Simulation summary

free-standing 1H-WSe$_2$ monolayer with one top-face Se monovacancy and a single He atom on the sheet; HSE06-D3(BJ) on r2SCAN+rVV10 geometries (remark: r2SCAN+rVV10 missed its lab check on the few such cases measured; partly strain, at r2SCAN+rVV10's lattice constant); energy at the top of the permeation barrier, measured from the gas-phase level: 5.13 eV; diffusion barrier through the layer from the upper-side physisorption well: 5.16 eV